DFT results

1. F-43m BP with [C_P] = 2.7×10²¹ cm⁻³ (6.25% of P sites), neutral dopants in a periodic supercell, undoped r2SCAN lattice parameters, without SOC: HSE06 on r2SCAN geometries (remark: not checked against measurements) scattering potential of the dopant for valence band holes (product of cell volume and r.m.s. matrix element, wave vector change 0.98 Å⁻¹, 0.48 eV from the band edge) 3 eV Å³
2. P-4m2 phase of Si3Ge with gallium substituted for 0.521% of its silicon atoms (1.9×10²⁰ dopants per cm³), ordered alloy host, neutral periodic dopants, site surrounded by 2 Si and 2 Ge, undoped r2SCAN lattice kept, Wyckoff site symmetry mm2, no SOC: LAK on r2SCAN geometries (remark: not checked against measurements; another form is close in energy, and other methods may prefer it) scattering potential of the dopant for valence band holes (product of cell volume and r.m.s. matrix element, wave vector change 0.40 Å⁻¹, 0.08 eV from the band edge) 270 eV Å³